the first transition state in the aqueous cleavage of the Zn-Te bond of Zn(OH)(H2O)2-TeH (a cluster model of ZnTe) by HF (3 further explicit waters, etchant at 1 mol/L, a path on which the metal first binds the new group; at this point: Zn-F forms) was studied in B3LYP-D4/C-PCM, where its Zn–Te distance to the leaving group equals 2.660 Å, its absolute value of the imaginary frequency equals 102 cm⁻¹, its Zn···F distance for the bond being formed equals 2.372 Å and its ∠(incoming group···central atom–leaving group) equals 168 °.